{"compound": "AlVC2", "space_group": "P63mc", "method": "DFT-PBEsol", "lowest optical phonon at the zone centre (negative if imaginary) [cm⁻¹]": 116.7}
{"compound": "GeSb2Se2Te2", "space_group": "I-4m2, No. 119", "method": "DFT-PBE", "volume [Å³ per atom]": 30.0}
{"compound": "half-Heusler MgNiBi", "system": "pressurized to 1 GPa", "method": "DFT (LDA)", "volume [Å³ per atom]": 19.0}
{"compound": "LaVMo2", "space_group": "P2/m, No. 10", "system": "cell parameters taken from HfVMo2", "method": "PET-OMat-S (machine-learned potential)", "lowest optical phonon at the zone centre (negative if imaginary) [cm⁻¹]": 101.5}
{"compound": "Ba3Ti3O8", "space_group": "C2/m, No. 12", "method": "DFT-PBE", "volume [Å³ per atom]": 14.4}
{"compound": "Ga5AlAs5Bi", "space_group": "P3m1, No. 156", "method": "DFT-r2SCAN", "remark": "doubtful: it includes the strain energy of another functional's geometry", "formation energy [eV per atom]": -0.36}
{"compound": "Ir5Sn7", "space_group": "I4mm", "method": "PET-MAD-S 1.6 (machine-learned potential)", "formation energy [eV per atom]": -0.29}
{"compound": "Mn3Co3Sn2", "space_group": "P-4m2, No. 115", "system": "cell parameters taken from Mn3Co3Ga2", "method": "DFT-PBEsol", "remark": "doubtful", "net magnetic moment [μB per atom]": 1.04}
{"compound": "Sc2InAl2N5", "space_group": "R3m, No. 160", "system": "ordered R3m structure with 12% unlike-atom pairs", "method": "DFT-PBE", "remark": "doubtful: it includes the strain energy of another functional's geometry", "energy relative to the R-3m order with 0% unlike pairs [meV/atom]": -8.995}
{"compound": "InLiO", "space_group": "P4/mmm", "system": "-2.25% biaxial strain in the (001) plane, other dimensions held", "method": "DFT-PBEsol", "mean distance to the nearest neighbour [Å]": 2.118, "shortest distance from In to its first shell of neighbours [Å]": 2.231, "longest distance from In to its first shell of neighbours [Å]": 2.231}
{"compound": "Ag5In4Sn", "space_group": "Cm, No. 8", "system": "biaxially strained by -1% in the (010) plane", "method": "DFT-r2SCAN", "volume [Å³ per atom]": 21.4}
{"compound": "antiperovskite Fe3GaC", "system": "treated as non-magnetic", "method": "DFT (LDA)", "remark": "doubtful", "density of states within about 0.4 eV of the Fermi level [states/eV per atom]": 1.287}
{"compound": "GaAlTe2", "system": "2D sheet, in-plane εxx = εyy = +1.6%", "method": "PBEsol+SOC", "remark": "doubtful", "electron affinity [eV]": 3.80}
{"compound": "GeSiN2O", "space_group": "Cm", "system": "-0.5% biaxial strain in the (001) plane", "method": "GLLB-SC", "calculated band gap [eV]": 5.95}
{"compound": "YScGa2O6", "space_group": "P21/c, No. 14", "system": "biaxially strained by -2% in the (001) plane", "method": "DFT (LDA)", "hole mass (harmonic mean over directions) [m_e]": 1.163}
{"compound": "In3Te2S", "space_group": "P-3m1", "method": "DFT-PBE", "volume [Å³ per atom]": 28.4}
{"compound": "WTa3", "space_group": "P4/mmm, No. 123", "method": "PET-OMat-S (machine-learned potential)", "formation energy [eV per atom]": -0.03}
{"compound": "CsRb", "space_group": "P4/mmm, No. 123", "system": "biaxially strained by -1.2% in the (001) plane", "method": "DFT-PBE", "remark": "doubtful", "lattice constant a [Å]": 5.599, "lattice constant c [Å]": 6.446, "longest distance from Cs to its first shell of neighbours [Å]": 6.446}
{"compound": "V2NiGaN", "space_group": "P4/mmm, No. 123", "method": "BLYP", "formation energy [eV per atom]": -0.51}
{"compound": "Mn2SSe", "space_group": "P3m1, No. 156", "method": "PET-OMat-S (machine-learned potential)", "remark": "not the ground state", "shear modulus (Hill average) [GPa]": 18.02, "Young's modulus (Hill average) [GPa]": 48.43, "elastic constant C11 [GPa]": 74.85, "elastic constant C12 [GPa]": 35.98, "elastic constant C13 [GPa]": 40.18, "elastic constant C33 [GPa]": 83.75}
{"compound": "ZrSnN2Cl2", "system": "2D sheet, in-plane εxx = εyy = -1%", "method": "DFT-PBEsol", "energy relative to the unstrained cell [meV/atom]": 2.586, "mean in-plane stress, positive in tension [N/m]": -2.094}
{"compound": "VW3", "space_group": "Cmmm, No. 65", "system": "biaxially strained by +2.4% in the (010) plane", "method": "DFT-r2SCAN", "remark": "without LO-TO splitting", "highest zone-center phonon frequency [cm⁻¹]": 250}
{"compound": "AlPN2", "space_group": "Pmma, No. 51", "method": "PET-OMAD-S (machine-learned potential)", "remark": "doubtful: it includes the strain energy of another functional's geometry", "formation energy [eV per atom]": -0.22}
{"compound": "Cu2Al2SSe3", "space_group": "C2, No. 5", "system": "cell parameters taken from Cu2Ga2SSe3", "method": "DFT (LDA)", "calculated band gap [eV]": 1.11}
{"compound": "Co4GeSi3", "space_group": "P21, No. 4", "system": "+2.4% [010] uniaxial strain", "method": "DFT-PBEsol", "volume [Å³ per atom]": 11.7}
{"compound": "In3PAs2", "space_group": "Imm2", "method": "DFT-r2SCAN", "lowest optical phonon at the zone centre (negative if imaginary) [cm⁻¹]": 55.85}
{"compound": "CdHgZn2S4", "space_group": "P3m1, No. 156", "system": "biaxially strained by -2% in the (0001) plane", "method": "DFT-PBE", "remark": "doubtful", "static dielectric constant": 12.1}
{"compound": "Ge4S2SeTe", "space_group": "I-4m2, No. 119", "method": "revPBE", "remark": "doubtful: it includes the strain energy of another functional's geometry", "formation energy [eV per atom]": -0.08}
{"compound": "CuIn2GeO6", "space_group": "P-6m2, No. 187", "system": "biaxially strained by +3% in the (11-20) plane", "method": "DFT-r2SCAN", "remark": "doubtful", "density of states within about 0.2 eV of the Fermi level [states/eV per atom]": 0.097, "spin polarisation near the Fermi level [%]": -27.27}
{"compound": "GaAlO3", "space_group": "Cm", "system": "+1% biaxial strain in the (001) plane, other dimensions held", "method": "PBE+D3(BJ)", "hole mass (harmonic mean over directions) [m_e]": 4.368}
{"compound": "Pd2Ni2GeSi3", "space_group": "Pm, No. 6", "system": "[010]–[100] shear strain: +4.5%", "method": "DFT-PBE", "density of states within about 0.2 eV of the Fermi level [states/eV per atom]": 0.301, "energy relative to the unstrained cell [meV/atom]": 7.856, "shear stress [GPa]": 3.957}
{"compound": "MoAg", "space_group": "R-3m, No. 166", "method": "DFT-PBEsol", "density of states within about 0.2 eV of the Fermi level [states/eV per atom]": 0.753, "mean Fermi velocity [10⁵ m/s]": 5.921}